First-principles data

Calculations on a carbon interstitial (C$_\text{i}$) in Pt in Fm$\bar{3}$m (energetically preferred site, surrounded by 4 Pt, C chemical potential set by diamond) with RPBE on rescaled r²SCAN geometries (remark: the same calculation in r2SCAN missed its lab check on heats of solution; run without spin, though r2SCAN would give the crystal moments) yield a heat of solution without zero-point correction of 1.51 eV.

Calculations on [TiO(C$_{2}$H$_{3}$O$_{2}$)$_{2}$(H$_{2}$O)$_{2}$] in aqueous solution (distorted pentagonal bipyramidal, singlet, ligand bound by 4 carboxyl O; ligand, in any protonation state: acetate) with B3LYP-D4/C-PCM with no outer waters yield a maximum harmonic frequency ω$_{max}$ of 3836 cm⁻¹.